r2SCAN+U predicts that orthorhombic Li2AgCrF8 (Cmmm) has a calculated band gap of 0.58 eV.
GW (G0W0@r2SCAN) predicts that wurtzite magnesium selenide has a calculated band gap of 4.62 eV. Experiment gives MgSe (zincblende, F-43m) a band gap of 4.0 eV.
DFT-HSE06 gives tetragonal RbBiCu2F8 (I422) a calculated band gap of 4.72 eV.
r2SCAN+rVV10 gives cubic Na3VSe4 (P-43m) a calculated band gap of 1.82 eV.
DFT-HSE06 gives CaMnO2 (P4/mmm) a calculated band gap of 3.72 eV.
DFT-HSE06 gives monoclinic CaFeO2Br (C2/m) a calculated band gap of 3.70 eV.
r2SCAN+U gives triclinic NaPuAs2O7 (P1) a calculated band gap of 2.18 eV.
DFT-r2SCAN predicts that La2ScPd4Si3 (P-4m2) has a calculated band gap of 0.00 eV.
DFT-HSE06 predicts that AgNbS3 (P-1) has a calculated band gap of 0.58 eV.
DFT-r2SCAN predicts that LiBaMnH6 (P-6m2) has a calculated band gap of 0.00 eV.
DFT-HSE06 predicts that double perovskite Ba2MgWO6 (Fm-3m) has a calculated band gap of 4.34 eV.
DFT-HSE06 gives trigonal KBa2RhH8 (P-3m1) a calculated band gap of 2.67 eV.